| Formula | Symmetry | Case | Functional | Result |
|---|---|---|---|---|
| Mn3Co4Al | Cmmm | +1.5% biaxial strain in the (001) plane | GAM | density of states within about 0.2 eV of the Fermi energy 1.135 states/eV per atom; spin polarization P close to the Fermi level -12.42 %; highest spin moment of any atom 3.068 μ_B |
| cubic spinel Ge3N4 | - | ε_biax = -1.6% in the (110) plane | PET-OMAD-S (machine-learned potential) | cell volume per atom 9.7 Å3/atom |
| Cr4Mo2V3 | P-3m1, no. 164 | under +1.5% shear between [1-100] and [11-20] | DFT (LDA) | density of states within about 0.2 eV of the Fermi energy 0.580 states/eV per atom |
| Zr4C2NO | Imma | - | BEEF-vdW | density of states within about 0.4 eV of the Fermi energy 0.278 states/eV per atom |